Computed values

According to PET-OMAD-S (machine-learned potential), MgZn3O4 (P3m1) (under uniaxial strain of +3% in the [0001] direction) has an energy relative to the unstrained cell of 4.652 meV/atom and a uniaxial stress, positive in tension of 4.234 GPa.
At the PET-OMat-S (machine-learned potential) level, ScYAl2O6 (P-3m1) ((0001)-plane biaxial strain: -1%) shows an energy relative to the unstrained cell of 1.855 meV/atom and a mean in-plane stress, positive in tension of -2.645 GPa.
According to PET-OMAD-S (machine-learned potential), Sr3HfTiO7 (I4mm) (-2.4% uniaxial strain along [100]) has an energy relative to the unstrained cell of 6.735 meV/atom and a uniaxial stress, positive in tension of -6.313 GPa.
At the PET-OMAD-S+D3(BJ) (machine-learned potential) level, LiInBr2I2 (P2/m) ((100)-plane biaxial strain: -1%) shows an energy relative to the unstrained cell of 0.914 meV/atom and a mean in-plane stress, positive in tension of -0.549 GPa.
At the MACE-MPA-0+D3(BJ) (machine-learned potential) level, H2Mg2SiO5 (Imm2) (+2% biaxial strain in the (001) plane) shows an energy relative to the unstrained cell of 4.086 meV/atom and a mean in-plane stress, positive in tension of 2.755 GPa.
At the DFT (PBE) level, AuAlSb4O12 (P2/m) ((010)-plane biaxial strain: -0.8%) shows an energy relative to the unstrained cell of 0.860 meV/atom and a mean in-plane stress, positive in tension of -1.359 GPa.
According to DFT (r2SCAN), Sc5InAlN7 (Cm) ((001)-plane biaxial strain: -2.4%) (remark: doubtful) has an energy relative to the unstrained cell of 20.79 meV/atom.
According to PET-MAD-S 1.6 (machine-learned potential), Ti2SiGeO8 (Immm) (+1.5% biaxial strain in the (001) plane, other dimensions held) has an energy relative to the unstrained cell of 9.431 meV/atom and a mean in-plane stress, positive in tension of 10.20 GPa.
At the PET-OMAD-S (machine-learned potential) level, cubic perovskite SrNbO3 (Pm-3m) (-3% uniaxial strain along [001]) shows an energy relative to the unstrained cell of 13.30 meV/atom and a uniaxial stress, positive in tension of -11.57 GPa.
According to DFT (PBEsol), AlBN2 (Cm) ((100)-plane biaxial strain: -0.8%) has an energy relative to the unstrained cell of 2.017 meV/atom and a mean in-plane stress, positive in tension of -4.337 GPa.
At the DFT (LDA) level, Rb2Ca2AsSb (P4mm) ((001)-plane biaxial strain: +0.5%) shows an energy relative to the unstrained cell of 0.206 meV/atom and a mean in-plane stress, positive in tension of 0.184 GPa.
At the DFT (PBE) level, tetragonal Zn3P2 (biaxially strained by +1.6% in the (001) plane, cell otherwise fixed) shows an energy relative to the unstrained cell of 4.044 meV/atom and a mean in-plane stress, positive in tension of 2.248 GPa.
At the PET-MAD-S 1.6 (machine-learned potential) level, ZrSiC2 (P3m1) (under uniaxial strain of +3% in the [1-100] direction) shows an energy relative to the unstrained cell of 9.438 meV/atom and a uniaxial stress, positive in tension of 7.379 GPa.
At the MACE-MPA-0+D3(BJ) (machine-learned potential) level, AgNO3 (R3c) (-2% uniaxial strain along [0001]) (remark: doubtful: it relaxed to a cell whose proportions differ from the given one's by over 8%) shows an energy relative to the unstrained cell of 0.545 meV/atom and a uniaxial stress, positive in tension of -0.647 GPa.
According to EAM (force field), Fe9PtPd2 (P4/mmm) ((001)-plane biaxial strain: +1%) has an energy relative to the unstrained cell of 0.383 meV/atom and a mean in-plane stress, positive in tension of 0.355 GPa.
According to DFT (LDA), Ge3Si5 (Cm) (+2% uniaxial strain along [100]) has an energy relative to the unstrained cell of 4.231 meV/atom and a uniaxial stress, positive in tension of 3.269 GPa.